Computed values

We ran HSE on trigonal MoW2Se3Te3 (space group P3m1, No. 156) (at 3 GPa) and found that its N(E) within ~0.2 eV of EF is 0.220 states/eV per atom.
When hexagonal TiMoN2 (space group P6_3/mmc, No. 194) (+2.25% shear strain between [1-100] and [0001]) is calculated with LAK, the N(E) within ~0.2 eV of EF is 0.423 states/eV per atom.
We ran HSE on orthorhombic YLuAu6 (space group Pmm2, No. 25) (+1.5% uniaxial strain along [001], other dimensions held) and found that its N(E) within ~0.2 eV of EF is 0.296 states/eV per atom, its strain energy per atom is 2.550 meV atom⁻¹ and its uniaxial stress (tension positive) is 2.671 GPa.
We ran GGA-PBEsol on Y6CoBiSb (space group P-6) (+2% biaxial strain in the (10-10) plane) (remark: doubtful: the average over energy may be far from the value at the Fermi level itself, and can even change the other way) and found that its N(E) within ~0.2 eV of EF is 1.292 states/eV per atom.
We ran r²SCAN on hexagonal Au2PbGa2 (space group P6_3/mmc, No. 194) (remark: doubtful) and found that its N(E) within ~0.2 eV of EF is 0.339 states/eV per atom, its isotropic shear modulus μ (Hill approximation) is 15.66 GPa, its Young's modulus E in the Hill approximation is 43.92 GPa, its VRH Poisson's ratio is 0.402, its longitudinal acoustic velocity (polycrystalline average) is 2.900 km/s and its isotropic aggregate VS is 1.173 km/s.
When tetragonal Pt8Ag (space group I4/mmm, No. 139) is calculated with rSCAN, the N(E) within ~0.2 eV of EF is 1.116 states/eV per atom.
We ran GGA-PBEsol on trigonal Ir2Cu3Al3 (space group P3m1, No. 156) (+0.5% biaxial strain in the (0001) plane) and found that its N(E) within ~0.2 eV of EF is 0.330 states/eV per atom and its strain energy per atom is 0.429 meV atom⁻¹.
When cubic PuRh3 (space group Pm-3m, No. 221) (+3.6% biaxial strain in the (111) plane, other dimensions held) is calculated with HSE (remark: doubtful: the cells may be in different spin or electronic states, so their differences needn't come from the stated change), the N(E) within ~0.2 eV of EF is 0.835 states/eV per atom, the average band velocity magnitude at EF is 3.974 10⁵ m/s, the strain energy per atom is -29.67 meV atom⁻¹ and the mean in-plane stress (negative in compression) is 13.07 GPa.
When tetragonal Ti4AuAl3 (space group P4/mmm, No. 123) (on the lattice of Ti4AuIn3) is calculated with HISS+SOC, the N(E) within ~0.2 eV of EF is 0.628 states/eV per atom.
When tetragonal HfCrAl6 (space group P4/mmm, No. 123) is calculated with HSE, the N(E) within ~0.2 eV of EF is 0.248 states/eV per atom, the electron spin polarization in an energy window around EF is -33.73 % and the largest local spin magnetic moment μ_spin is 3.258 Bohr magnetons.
We ran GGA-PBEsol on hexagonal WC (space group P-6m2) (+2.4% uniaxial strain along [1-100]) and found that its N(E) within ~0.2 eV of EF is 0.152 states/eV per atom, its average band velocity magnitude at EF is 5.268 10⁵ m/s, its strain energy per atom is 10.76 meV atom⁻¹ and its uniaxial stress (tension positive) is 14.57 GPa.
We ran DFT-LDA on monoclinic MgZn2 (space group C2/c, No. 15) (+1.5% biaxial strain in the (001) plane) and found that its N(E) within ~0.2 eV of EF is 0.271 states/eV per atom.